formula	space group	case	functional	share of the lattice thermal conductivity that is tunnelling between modes at 300 K by the Boltzmann equation in r2SCAN, with one element's mass changed [%]	share of the heat-carrying phonons' scattering that is by four-phonon collisions at 300 K by the Boltzmann equation in r2SCAN, with one element's mass changed [%]	free path beyond which half of the heat is carried at 300 K by the Boltzmann equation in r2SCAN, with one element's mass changed [nm]	lattice thermal conductivity along a at 300 K by the Boltzmann equation in r2SCAN, with one element's mass changed [W/(m K)]	lattice thermal conductivity along b at 300 K by the Boltzmann equation in r2SCAN, with one element's mass changed [W/(m K)]	lattice thermal conductivity along c at 300 K by the Boltzmann equation in r2SCAN, with one element's mass changed [W/(m K)]
Y2MgSe4 spinel	-	temperature: 300, mass of: Mg, mass: 200.6	Boltzmann equation in r2SCAN, with Mg's mass set to 200.6	4.34	8.1	121.2	4.19	4.19	4.19
chalcopyrite ZnGeP2	I-42d	temperature: 300, mass of: Ge, mass: 28.1	Boltzmann equation in r2SCAN, with Ge's mass set to 28.1	1.00	6.0	684.1	28.51	28.51	29.90
delafossite CuRhO2	R-3m	temperature: 300, mass of: Rh, mass: 69.7	Boltzmann equation in r2SCAN, with Rh's mass set to 69.7	0.08	16.7	84.9	84.39	84.39	82.37
CuCd2BSe4	I-4	temperature: 300, mass of: Cd, mass: 200.6	Boltzmann equation in r2SCAN, with Cd's mass set to 200.6	2.91	13.9	121.4	2.66	2.66	2.09
Cu2BeSiTe4	I-42m	temperature: 300, mass of: Be, mass: 65.4	Boltzmann equation in r2SCAN, with Be's mass set to 65.4	0.85	12.9	119.5	12.11	12.11	9.02
wurtzite-derived Mg2SbN3	Cmc21	temperature: 300, mass of: Sb, mass: 31.0	Boltzmann equation in r2SCAN, with Sb's mass set to 31	0.62	3.0	151.8	56.78	62.55	72.00
Cu2Al2Te3S	C2	temperature: 300, mass of: Te, mass: 32.1	Boltzmann equation in r2SCAN, with Te's mass set to 32.1	1.75	11.3	220.1	6.40	5.30	5.98
Mg2InSbN4	Pmn21	temperature: 300, mass of: Mg, mass: 118.0	Boltzmann equation in r2SCAN, with Mg's mass set to 118	0.34	4.0	237.4	48.09	41.44	50.62